## fcc Cu(100) with a H coverage of 7.8 atoms/nm², randomly deposited and annealed, averaged over 2 configurations, surface cell area 102 Å²
r2SCAN results
remark: the samples are probably one ordered structure
mean Cu-H bond length between added atoms and substrate: 1.86 Å

## fcc Cu(111) capped with a thin melt-quenched SiOCH layer, 62 atoms/nm² layer, averaged over 2 samples, 89 Å² surface cell
r2SCAN results
remark: a learned potential made the layer
mean Cu-H bond length between added atoms and substrate: 1.71 Å
mean Cu-O bond length between added atoms and substrate: 2.23 Å
mean Cu-Si bond length between added atoms and substrate: 2.54 Å